{"compound": "C₂GeTa₃", "space_group": "No. 194", "method": "r2SCAN", "second-order elastic constant C11 [GPa]": 386, "second-order elastic constant C12 [GPa]": 171, "second-order elastic constant C13 [GPa]": 202, "second-order elastic constant C33 [GPa]": 341, "second-order elastic constant C44 [GPa]": 152}
{"compound": "Co₂Y₂Zn", "space_group": "No. 15", "method": "r2SCAN", "second-order elastic constant C46 [GPa]": 3.5}
{"compound": "Bi₄Pd₄Zr₃", "space_group": "No. 121", "method": "r2SCAN", "second-order elastic constant C11 [GPa]": 142, "second-order elastic constant C12 [GPa]": 80.4, "second-order elastic constant C13 [GPa]": 78.1, "second-order elastic constant C33 [GPa]": 141, "second-order elastic constant C44 [GPa]": 42.6, "second-order elastic constant C66 [GPa]": 49.0}
{"compound": "Al₃B₄EuO₁₂", "space_group": "No. 5", "method": "r2SCAN", "second-order elastic constant C44 [GPa]": 18.0, "second-order elastic constant C55 [GPa]": 114, "second-order elastic constant C66 [GPa]": 117, "second-order elastic constant C15 [GPa]": -34.4, "second-order elastic constant C25 [GPa]": -64.0, "second-order elastic constant C35 [GPa]": -35.4}
{"compound": "C14H32I4P2Se2", "space_group": "P-1", "method": "r2SCAN+rVV10", "second-order elastic constant C44 [GPa]": 7.4, "second-order elastic constant C55 [GPa]": 5.0, "second-order elastic constant C66 [GPa]": 5.5, "second-order elastic constant C14 [GPa]": 0.5, "second-order elastic constant C15 [GPa]": 0.1, "second-order elastic constant C16 [GPa]": 1.7}
{"compound": "Ag₂Al₂S₃Se", "space_group": "No. 5", "method": "r2SCAN", "second-order elastic constant C44 [GPa]": 25.6, "second-order elastic constant C55 [GPa]": 16.6, "second-order elastic constant C66 [GPa]": 26.0, "second-order elastic constant C15 [GPa]": -9.0, "second-order elastic constant C25 [GPa]": -0.2, "second-order elastic constant C35 [GPa]": 2.9}
{"compound": "GaO₆Sc₃", "space_group": "No. 148", "method": "r2SCAN", "second-order elastic constant C15 [GPa]": 15.1}
{"compound": "C₁₈H₂₀CoN₄O₆", "space_group": "No. 2", "method": "r2SCAN+rVV10", "second-order elastic constant C24 [GPa]": -2.1, "second-order elastic constant C25 [GPa]": 1.7, "second-order elastic constant C26 [GPa]": 9.9, "second-order elastic constant C34 [GPa]": -7.9, "second-order elastic constant C35 [GPa]": -3.4, "second-order elastic constant C36 [GPa]": -5.5}
{"compound": "D022 InPd₃", "method": "r2SCAN", "second-order elastic constant C11 [GPa]": 208, "second-order elastic constant C12 [GPa]": 122, "second-order elastic constant C13 [GPa]": 149, "second-order elastic constant C33 [GPa]": 190, "second-order elastic constant C44 [GPa]": 79.2, "second-order elastic constant C66 [GPa]": 53.6}
{"compound": "Cu₂La₃Zn₄", "space_group": "No. 12", "method": "r2SCAN", "second-order elastic constant C11 [GPa]": 93.2, "second-order elastic constant C12 [GPa]": 52.7, "second-order elastic constant C13 [GPa]": 47.1, "second-order elastic constant C22 [GPa]": 99.9, "second-order elastic constant C23 [GPa]": 49.3, "second-order elastic constant C33 [GPa]": 77.3}
{"compound": "Cl₆CrIn", "space_group": "No. 5", "method": "r2SCAN+U+rVV10", "second-order elastic constant C44 [GPa]": 5.6, "second-order elastic constant C55 [GPa]": 5.9, "second-order elastic constant C66 [GPa]": 17.7, "second-order elastic constant C15 [GPa]": 0.4, "second-order elastic constant C25 [GPa]": -1.0, "second-order elastic constant C35 [GPa]": -0.5}
{"compound": "CaPd₂Zn", "space_group": "No. 166", "method": "r2SCAN", "second-order elastic constant C11 [GPa]": 135, "second-order elastic constant C12 [GPa]": 55.5, "second-order elastic constant C13 [GPa]": 26.1, "second-order elastic constant C33 [GPa]": 69.6, "second-order elastic constant C44 [GPa]": 17.1, "second-order elastic constant C14 [GPa]": 9.0}
{"compound": "O₆PdSe₂", "space_group": "No. 14", "method": "r2SCAN", "second-order elastic constant C46 [GPa]": 8.6}
{"compound": "Ac₄N₂STe₂", "space_group": "No. 12", "method": "r2SCAN+rVV10", "second-order elastic constant C11 [GPa]": 82.4, "second-order elastic constant C12 [GPa]": 35.3, "second-order elastic constant C13 [GPa]": 25.8, "second-order elastic constant C22 [GPa]": 104, "second-order elastic constant C23 [GPa]": 38.2, "second-order elastic constant C33 [GPa]": 96.5}
{"compound": "Sc3RuAl3Sn2", "space_group": "P-62m", "method": "r2SCAN", "second-order elastic constant C11 [GPa]": 147, "second-order elastic constant C12 [GPa]": 49.5, "second-order elastic constant C13 [GPa]": 61.1, "second-order elastic constant C33 [GPa]": 174, "second-order elastic constant C44 [GPa]": 75.8}
{"compound": "Al₂Ga₅Sc₅", "space_group": "No. 12", "method": "r2SCAN", "second-order elastic constant C11 [GPa]": 157, "second-order elastic constant C12 [GPa]": 67.2, "second-order elastic constant C13 [GPa]": 34.5, "second-order elastic constant C22 [GPa]": 173, "second-order elastic constant C23 [GPa]": 49.4, "second-order elastic constant C33 [GPa]": 140}
{"compound": "weberite Cd₂O₇Sb₂", "method": "r2SCAN", "second-order elastic constant C11 [GPa]": 324, "second-order elastic constant C12 [GPa]": 123, "second-order elastic constant C13 [GPa]": 109, "second-order elastic constant C22 [GPa]": 293, "second-order elastic constant C23 [GPa]": 117, "second-order elastic constant C33 [GPa]": 246}
{"compound": "Al₅RhZr", "space_group": "No. 123", "method": "r2SCAN", "second-order elastic constant C11 [GPa]": 241, "second-order elastic constant C12 [GPa]": 46.9, "second-order elastic constant C13 [GPa]": 70.7, "second-order elastic constant C33 [GPa]": 250, "second-order elastic constant C44 [GPa]": 76.6, "second-order elastic constant C66 [GPa]": 63.2}
{"compound": "FIn₃Ir", "space_group": "No. 65", "method": "r2SCAN+rVV10", "second-order elastic constant C11 [GPa]": 181, "second-order elastic constant C12 [GPa]": 6.0, "second-order elastic constant C13 [GPa]": 10.2, "second-order elastic constant C22 [GPa]": 181, "second-order elastic constant C23 [GPa]": 41.1, "second-order elastic constant C33 [GPa]": 132}
{"compound": "Ga₄Rh₃Ru", "space_group": "No. 123", "method": "r2SCAN", "second-order elastic constant C11 [GPa]": 344, "second-order elastic constant C12 [GPa]": 155, "second-order elastic constant C13 [GPa]": 150, "second-order elastic constant C33 [GPa]": 349, "second-order elastic constant C44 [GPa]": 93.9, "second-order elastic constant C66 [GPa]": 97.3}
{"compound": "In₅Rh₂Sc₄", "space_group": "No. 10", "method": "r2SCAN", "second-order elastic constant C46 [GPa]": 5.1}
{"compound": "AgAuRhSc", "space_group": "No. 47", "method": "r2SCAN", "second-order elastic constant C44 [GPa]": 80.2, "second-order elastic constant C55 [GPa]": 87.6, "second-order elastic constant C66 [GPa]": 62.0}
{"compound": "Rh", "space_group": "No. 166", "method": "r2SCAN", "second-order elastic constant C11 [GPa]": 490, "second-order elastic constant C12 [GPa]": 175, "second-order elastic constant C13 [GPa]": 178, "second-order elastic constant C33 [GPa]": 496, "second-order elastic constant C44 [GPa]": 94.3, "second-order elastic constant C14 [GPa]": 1.7}
{"compound": "GaLiO₄Pd", "space_group": "No. 74", "method": "r2SCAN", "second-order elastic constant C44 [GPa]": 86.2, "second-order elastic constant C55 [GPa]": 80.2, "second-order elastic constant C66 [GPa]": 50.8}